1. wet-chemical oxidation of the Si-H bond in SiF₃-H with an aqueous H₂O₂ solution, reactants plus 3 explicit H2O, etchant conc. 1 M, multistep oxidative route: DLPNO-CCSD(T)/CBS//B3LYP-D4 plus ωB97M-V/SMD solvation (remark: this method missed its lab check; no saddle was found, so a constrained structure stands in for it; in ωB97M-V/SMD it lies below a neighboring minimum, so is no barrier from that side) Gibbs energy of the first transition state relative to the separated reactants (Si-O forms and H transfer, 25 °C) 31.5 kJ/mol
2. Cd₂PdSr (#63), r²SCAN geometry, a < c < b setting: r2SCAN + spin-orbit coupling + Boltzmann transport with a constant relaxation time (remark: the same calculation in r2SCAN missed its lab check on Hall coefficients for a constant mean free path; the mean Hall coefficient's sign depends on the scattering that is assumed; so anisotropic that a polycrystal's value can lie far from the mean) ordinary weak-field Hall coefficient at 295 K (negative if electron-like) (field along a) -0.900 ×10⁻¹⁰ m³/C, ordinary weak-field Hall coefficient at 295 K (negative if electron-like) (field along b) 1.70 ×10⁻¹⁰ m³/C, ordinary weak-field Hall coefficient at 295 K (negative if electron-like) (field along c) 2.32 ×10⁻¹⁰ m³/C, ordinary weak-field Hall coefficient at 295 K (negative if electron-like) (averaged over directions) 1.04 ×10⁻¹⁰ m³/C